CoFe2Si [Fm-3m, cubic] | HSE06 | max. atomic spin moment m_s: 2.559 μ_B
ordered CoGa0.8Al0.2 [P4/mmm, tetragonal] | PET-OMat-S (machine-learned potential) | single-crystal elastic constant C44: 108.6 GPa | ν_VRH: 0.330 | isotropic aggregate V_P: 5.568 km s⁻¹ | aggregate shear-wave velocity V_S: 2.808 km s⁻¹ | Debye temperature Θ_D from the average sound velocity: 410.5 K